| compound | system | theory | remark | result |
|---|---|---|---|---|
| Cd-doped wurtzite ZnO with Cd on 25% of cation sites | (0001) layer under equibiaxial strain of +1%, one Zn36Cd12O48 special quasi-random cell, domain-wall-free polarity inversion through the h-BN-like layered structure | HSE06 on r²SCAN+rVV10 geometries | - | calculated electronic band gap (at the transition state) 2.2 eV |
| (101) surface of α-cristobalite SiO2 with a single-silanol density of 4.9 nm⁻² | Sb atom (in C6H18ClInSbSi2; bonded to 2 Si and In) of the adsorbed product of the step O-InCl2* + Sb(SiMe3)3 → O-InCl(Sb(SiMe3)2)* + SiMe3Cl (earlier: InCl3 monomer binds at O-H and loses Cl as HCl), coverage = 0.61/nm2 | r²SCAN on r²SCAN+rVV10 geometries | the product may have lower forms | net Bader charge of the antimony atom in the ground state -0.43 e |